{"compound": "amorphous Ga2O3", "system": "Ga atom (neighbours O at 1.87, 1.87, 1.93, 1.96 and 2.09 Å; nearest metal Ga at 2.96 Å; 4.58 Å from the defect) at an O vacancy holding one H (charge 0; as H on metal; the missing O was bonded to 3 Ga; nearest metals Ga at 1.8 Å, Ga at 2.0 Å, Ga at 2.2 Å, Ga at 3.2 Å and Ga at 3.3 Å)", "method": "DFT-r2SCAN", "remark": "not checked against measurements; a learned potential made the glass; this method's Ga and In couplings were 30 to 70% too small in two measured radicals; the isotropic part lacks core polarization; this form is never the stable one in HSE06", "isotropic ⁶⁹Ga hyperfine coupling [MHz]": 41.5, "principal ⁶⁹Ga hyperfine value (smallest in size) [MHz]": 40.5, "principal ⁶⁹Ga hyperfine value (middle in size) [MHz]": 41.5, "principal ⁶⁹Ga hyperfine value (largest in size) [MHz]": 42.5}
{"compound": "amorphous InGaZnO4 generated with a cooling rate of 270 K/ps", "system": "Ga atom (neighbours O at 1.80, 1.84 and 1.85 Å; nearest metal Zn at 2.88 Å; 1.98 Å from the defect) with the most spin in its sphere at an O vacancy (charge +1; the missing O was bonded to 2 Ga and 1 Zn; nearest metals Ga at 1.8 Å, Ga at 2.0 Å, Zn at 2.5 Å, Zn at 3.1 Å and In at 3.3 Å)", "method": "LAK on r2SCAN geometries", "remark": "not checked against measurements; a learned potential made the glass; the isotropic part lacks core polarization; this form is never the stable one in HSE06", "isotropic ⁶⁹Ga hyperfine coupling [MHz]": 913, "principal ⁶⁹Ga hyperfine value (smallest in size) [MHz]": 865, "principal ⁶⁹Ga hyperfine value (middle in size) [MHz]": 866, "principal ⁶⁹Ga hyperfine value (largest in size) [MHz]": 1009}